When gaseous Ir(acac)2 (name: bis(acetylacetonato)iridium) is calculated with ωB97X-D3(BJ), the zero-point energy is 6.216 eV.
We ran ωB97X-D3(BJ) on gaseous H2⁺ (doublet, cation of: hydrogen) and found that its zero-point energy is 0.133 eV and its harmonic wavenumber is 2150 cm-1.
We ran ωB97X-D3(BJ) on gaseous RuF2Cl2⁻ (quartet, anion of: dichlorodifluororuthenium) and found that its zero-point energy is 0.169 eV, its lowest harmonic wavenumber is 43 cm-1 and its highest harmonic wavenumber is 628 cm-1.
When gaseous Si(iPr)Cl2 (name: dichloro(isopropyl)silicon) is calculated with ωB97X-D3(BJ), the zero-point energy is 2.671 eV.
When gaseous GeMe2Br⁻ (singlet, anion of: bromodimethylgermanium) is calculated with ωB97X-D3(BJ), the zero-point energy is 1.969 eV.
We ran ωB97X-D3(BJ) on gaseous HfI4⁺ (doublet, cation of: hafnium tetraiodide) and found that its zero-point energy is 0.070 eV, its lowest harmonic wavenumber is 34 cm-1 and its highest harmonic wavenumber is 264 cm-1.
We ran ωB97X-D3(BJ) on gaseous Zr(iPr)Cl3⁻ (doublet, anion of: trichloro(isopropyl)zirconium) and found that its zero-point energy is 2.577 eV.
We ran ωB97X-D3(BJ) on gaseous PBr3 (name: phosphorus tribromide) and found that its zero-point energy is 0.104 eV.